First-principles data

Compound, Symmetry, Case, Functional, Remark, N(E) within ~0.4 eV of EF [states/eV per atom]
LaAl3Ge2, "P63/mmc, no. 194", "Cd-on-Al substitution (Cd_{Al}) (7-fold site), 1 out of 18", optPBE-vdW, -, 0.453
Au2Ag, I4/mmm, "Pt substituting for Ag, 1 in 9", HSE06, doubtful, 0.203
rock-salt CdO, -, "Ge-on-Cd substitution (Ge_{Cd}), 1 out of 16", optB86b-vdW+U, -, 0.065
Ca6Sn2NS, "Fm-3m, no. 225", "In-on-Sn substitution (In_{Sn}), 1 out of 8", MS-B86bl, -, 0.466